Simulation summary

Within r²SCAN, a neutral Pt monovacancy in B20 PtAl in P213 (32-atom supercell, Al-rich conditions) is found to have a formation energy E_f of -0.03 eV.
Within r²SCAN, a neutral Sb-on-Au antisite in AuSb2 in Pa-3 (24-atom cell, Au-rich) (remark: doubtful: it includes the strain energy of another functional's geometry) is found to have a formation energy E_f of 0.95 eV.
Within PET-OMAD-S (machine-learned potential), neutral Al on the As site in orthorhombic ordered Ga0.75Al0.25As in I222 (biaxially strained by +0.5% in the (100) plane, supercell of 32 atoms, pure-element chemical potentials) is found to have a formation energy E_f of 2.54 eV.
Neutral Ge on the As site in cubic As4 Ge3 in P-43m (28-atom supercell, Ge-rich conditions) was studied in SCAN (remark: doubtful: it includes the strain energy of another functional's geometry), where its formation energy E_f equals 0.84 eV.